At the DFT-PBEsol level, the (001) ScNbGe surface (space group I4/mmm, tetragonal) (7.4 Å slab) shows an E_surf of 1.09 J/m².
According to DFT-PBEsol, the (001) MgTi4N5 surface (space group Immm, orthorhombic) (14.9 Å slab) has an E_surf of 3.18 J/m².
At the DFT-HSE06 level, the (010) Mg2Zn3S4Se surface (space group Cm, monoclinic) (3.9 Å slab) shows an E_surf of 0.40 J/m².
According to r2SCAN+D3(BJ)-ATM, the (100) surface of Ca2ScCu9 (space group C2/m) (12.2 Å film) has an E_surf of 1.30 J/m².
According to DFT-HSE06, the (10-10) CaSb surface (space group P6_3/mmc, hexagonal) (16.4 Å slab) (remark: doubtful: it includes the strain energy of another functional's geometry) has an E_surf of 0.47 J/m².
At the DFT-HSE06 level, the (010) surface of CdHgSe2 (space group Cm) (4.3 Å film) shows an E_surf of 0.18 J/m².
According to DFT-r2SCAN, the (11-20) Au2AgZn surface (space group R-3m, rhombohedral) (5.8 Å slab) has an E_surf of 0.98 J/m².
At the DFT-HSE06 level, the (110) Pd3NiCu2 surface (space group P4/mmm, tetragonal) (8.3 Å slab) (remark: doubtful: it includes the strain energy of another functional's geometry) shows an E_surf of 1.13 J/m².
At the DFT (LDA) level, the (0001) V3N2 surface (space group R-3c, rhombohedral) (7.1 Å slab) (remark: doubtful: it includes the strain energy of another functional's geometry) shows an E_surf of 3.17 J/m².
According to DFT-r2SCAN, the (110) surface of CoPtNi2Al2 (space group P4mm) (4.0 Å film) (remark: doubtful) has an E_surf of 1.78 J/m².
At the HISS level, the (110) TiTaMo2 surface (space group P4mm, tetragonal) (6.7 Å slab) (remark: doubtful: it includes the strain energy of another functional's geometry) shows an E_surf of 2.95 J/m².
According to PET-OMat-S (machine-learned potential), the (110) Ta5Rh4Pt surface (space group P4/mmm, tetragonal) (6.0 Å slab) has an E_surf of 2.47 J/m².